Calculations on the etch step (*Si)3SiBr + MeOH(g) → (*Si)3Si(OCH3) + HBr(g) (MeOH replacing Br) on Si(111), with one Br on each top Si atom (1.15 nm² cell) with r2SCAN+rVV10 yield a product Si-O bond length (new bond) of 1.62 Å.